{"formula": "C3Si", "sg": "Pmma", "xc": "r2SCAN meta-GGA", "lowest optical-branch frequency at the BZ center (negative for an imaginary mode) [cm⁻¹]": 265.0}
{"formula": "TiNb2Si2C5", "sg": "P3m1", "case": "on the lattice of ZrNb2Si2C5", "xc": "SevenNet-0 (machine-learned potential)", "remark": "without LO-TO splitting", "highest-frequency Γ mode without LO–TO splitting [cm⁻¹]": 774}
{"formula": "Cd2ZnS2Te", "sg": "P3m1", "xc": "DFT (PBEsol)", "remark": "without LO-TO splitting", "highest-frequency Γ mode without LO–TO splitting [cm⁻¹]": 295}
{"formula": "WPt3In2", "sg": "P4/mmm", "xc": "LAK", "density of states within about 0.2 eV of the Fermi energy [states/eV per atom]": 0.530}
{"formula": "SnPb2SiO8", "sg": "C2/m", "case": "on the lattice of SnGe2SiO8", "xc": "r2SCAN meta-GGA", "remark": "doubtful: two programs disagree under PBEsol", "theoretical bandgap [eV]": 2.32}
{"formula": "CuAlBr4", "sg": "I-4", "case": "on the lattice of CuAlCl4", "xc": "DFT-LDA", "lowest optical-branch frequency at the BZ center (negative for an imaginary mode) [cm⁻¹]": 69.90}
{"formula": "ScInS3", "sg": "P21/m", "case": "+1.5% uniaxial strain along [010]", "xc": "PET-OMat-S+D3(BJ) (machine-learned potential)", "average volume per atom [Å3/atom]": 23.7}
{"formula": "B2 CoGa", "sg": "Pm-3m", "xc": "vdW-DF3-opt2", "density of states within about 0.4 eV of the Fermi energy [states/eV per atom]": 0.624}